Calculated properties

- C15 LaRu2 in Fd-3m, No. 227: BEEF-vdW spin moment per La atom 0.00 Bohr magnetons, spin moment per Ru atom 0.00 Bohr magnetons
- tetragonal La5Si3 in I4/mcm, No. 140: AM05 spin moment per La atom 0.00 Bohr magnetons
- La5Ge3 in P63/mcm: r2SCAN+rVV10 spin moment per La atom 0.15 Bohr magnetons
- dhcp La in P63/mmc, No. 194: r2SCAN+D3 spin moment per La atom 0.00 Bohr magnetons